First-principles data

monoclinic ordered Ta<sub>0.25</sub>Nb<sub>0.75</sub>P (space group Cm), neutral antisite tantalum on the niobium sublattice (site 2 of 3), cell size N<sub>atoms</sub> = 24; MS2; theoretical gap between the highest occupied and lowest unoccupied levels: 0.000 eV
tetragonal MgPd<sub>9</sub>Cu<sub>2</sub> (space group P4/mmm), neutral palladium vacancy (site 4 of 4), cell size N<sub>atoms</sub> = 48; PBEsol; electronic density of states near the Fermi level (within about 0.4 eV): 0.906 states/eV per atom
tetragonal Ag<sub>3</sub>AsS<sub>4</sub> (space group I-42m); LDA (remark: doubtful: it includes the strain energy of another functional's geometry); E<sub>f</sub>: -0.06 eV atom⁻¹
tetragonal Hf<sub>3</sub>Si<sub>2</sub> (space group P4/mbm), lithium incorporated on the silicon sublattice, on 1 of 12 sublattice sites; r2SCAN; electronic density of states near the Fermi level (within about 0.4 eV): 0.661 states/eV per atom
trigonal Ba<sub>3</sub>SrTaNbO<sub>9</sub> (space group P3m1); PBEsol; E<sub>f</sub>: -3.06 eV atom⁻¹
(0001)-oriented rhombohedral V<sub>3</sub>Ru<sub>2</sub>Fe<sub>2</sub> surface (space group R-3m), t<sub>film</sub> = 5.9 Å; r²SCAN+rVV10 (remark: doubtful); surface energy γ: 3.05 J m-2
Ca3Pd2Ag (space group P4/mmm), (110) surface, 5.0 Å film; BEEF-vdW; electronic density of states near the Fermi level (within about 0.2 eV): 0.437 states/eV per atom
trigonal Y<sub>6</sub>RhTe<sub>2</sub> (space group P31m), neutral tellurium self-interstitial, supercell size: 27 atoms, reference: pure elements; PET-MAD-S 1.6 (machine-learned potential); formation enthalpy: -0.46 eV
SiSn (space group P3m1), neutral Sn vacancy (site 4 of 4), 32-atom cell, Sn-rich; r²SCAN+D3(BJ)+SOC (remark: doubtful: it includes the strain energy of another functional's geometry); formation enthalpy: 3.27 eV
(010)-oriented monoclinic SrPt<sub>2</sub>In<sub>2</sub> surface (space group C2/m), t<sub>film</sub> = 8.8 Å; BEEF-vdW (remark: doubtful: it includes the strain energy of another functional's geometry); surface energy γ: 0.81 J m-2
trigonal NbW<sub>3</sub>S<sub>5</sub>Se<sub>3</sub> (space group P3m1), neutral sulfur vacancy (site 2 of 5), cell size N<sub>atoms</sub> = 36; r²SCAN+D3(BJ); electronic density of states near the Fermi level (within about 0.4 eV): 0.222 states/eV per atom
chalcopyrite MgSiP<sub>2</sub>, tantalum incorporated on the magnesium sublattice, on 1 of 10 sublattice sites; MACE-MPA-0 (machine-learned potential); substitutional energy: 2.06 eV
tetragonal Ta<sub>5</sub>W<sub>3</sub> (space group P4/mmm), neutral antisite tungsten on the tantalum sublattice (site 2 of 3), cell size N<sub>atoms</sub> = 32; r2SCAN; electronic density of states near the Fermi level (within about 0.4 eV): 0.839 states/eV per atom
orthorhombic CaGe<sub>2</sub>O<sub>5</sub>; SOGGA11-X; theoretical widest band gap in the vicinity of the Fermi level: 7.011 eV; theoretical gap between the highest occupied and lowest unoccupied levels: 7.011 eV
trigonal ZrPtSe<sub>2</sub>Te<sub>2</sub> (space group P-3m1); r2SCAN; electronic density of states near the Fermi level (within about 0.4 eV): 0.285 states/eV per atom
tetragonal Pt<sub>9</sub>CuSn<sub>2</sub> (space group P4/mmm); PBEsol; electronic density of states near the Fermi level (within about 0.4 eV): 0.749 states/eV per atom
(100)-oriented orthorhombic WRh<sub>3</sub> surface (space group Pmmn), t<sub>film</sub> = 10.8 Å; HLE17; electronic density of states near the Fermi level (within about 0.2 eV): 1.127 states/eV per atom
(001)-oriented monoclinic V<sub>6</sub>Mo<sub>2</sub>Mn surface (space group C2/m), t<sub>film</sub> = 12.6 Å; MS1; work function φ: 3.54 eV
tetragonal K<sub>3</sub>In<sub>2</sub>Br<sub>5</sub> (space group I4/mmm), neutral potassium vacancy (site 1 of 2), cell size N<sub>atoms</sub> = 30; r²SCAN+rVV10; theoretical widest band gap in the vicinity of the Fermi level: 1.879 eV; theoretical gap between the highest occupied and lowest unoccupied levels: 0.000 eV
orthorhombic BaHfSe<sub>3</sub> (space group Cmcm), neutral interstitial hydrogen atom, supercell size: 30 atoms, reference: pure elements; LDA (remark: doubtful: it includes the strain energy of another functional's geometry); formation enthalpy: 0.55 eV
orthorhombic Pd<sub>7</sub>Au<sub>3</sub>Zn<sub>2</sub> (space group Fmmm); LDA; electronic density of states near the Fermi level (within about 0.4 eV): 0.722 states/eV per atom
cubic Ti<sub>2</sub>CrIr (space group Fm-3m), silver incorporated on the iridium sublattice, on 1 of 8 sublattice sites; r2SCAN (remark: doubtful: it includes the strain energy of another functional's geometry); substitutional energy: 3.55 eV
monoclinic ordered In<sub>0.8</sub>Al<sub>0.2</sub>N (space group Cm); r²SCAN+D3(BJ); hole conductivity effective mass (directional harmonic mean): 0.176 m₀
rhombohedral Fe<sub>6</sub>IrGa (space group R-3m), neutral antisite iron on the gallium sublattice, cell size N<sub>atoms</sub> = 32; r2SCAN; electronic density of states near the Fermi level (within about 0.4 eV): 0.448 states/eV per atom; spin polarisation near the Fermi level: -17.91 %; net spin magnetic moment per cell: 71.12 μB; largest on-site spin moment: 3.046 μB
monoclinic KYSiSe<sub>2</sub>S<sub>2</sub> (space group P2<sub>1</sub>); PBEsol; E<sub>f</sub>: -1.34 eV atom⁻¹
(100)-oriented tetragonal LaFeCoB<sub>2</sub> surface (space group I-4m2), t<sub>film</sub> = 7.3 Å; vdW-DF-C09 (remark: doubtful: it includes the strain energy of another functional's geometry); surface energy γ: 2.74 J m-2
Ag4TeSe3S2 (space group Cm); WC (remark: doubtful: it includes the strain energy of another functional's geometry); mixing enthalpy with respect to I4/m Ag<sub>4</sub>TeSe<sub>5</sub> and I4/m Ag<sub>4</sub>TeS<sub>5</sub>: 3.327 meV atom⁻¹
hexagonal Zr<sub>5</sub>Ir<sub>3</sub> (space group P6<sub>3</sub>/mcm); HISS; electronic density of states near the Fermi level (within about 0.4 eV): 0.658 states/eV per atom
trigonal ordered Sn<sub>0.6</sub>Ge<sub>0.4</sub>Se<sub>2</sub> (space group P-3m1), neutral selenium vacancy (site 1 of 5), cell size N<sub>atoms</sub> = 45; r²SCAN+rVV10 (remark: doubtful: it relaxed to a cell whose proportions differ from the given one's by over 8%); electronic density of states near the Fermi level (within about 0.4 eV): 0.199 states/eV per atom
tetragonal ordered Cd<sub>0.5</sub>Hg<sub>0.5</sub>S (space group P4/mmm); WC; atomic volume: 20.1 A^3/atom
(010)-oriented monoclinic ordered In<sub>0.2</sub>Ga<sub>0.8</sub>P<sub>0.8</sub>As<sub>0.2</sub> surface (space group Cm), t<sub>film</sub> = 3.9 Å; r2SCAN; E<sub>vac</sub> − E<sub>CBM</sub>: 3.60 eV
cubic HfPtNi<sub>4</sub> (space group F-43m), manganese incorporated on the nickel sublattice, on 1 of 16 sublattice sites; LDA; electronic density of states near the Fermi level (within about 0.4 eV): 1.054 states/eV per atom; spin polarisation near the Fermi level: 1.40 %; net spin magnetic moment per cell: 3.327 μB; largest on-site spin moment: 2.591 μB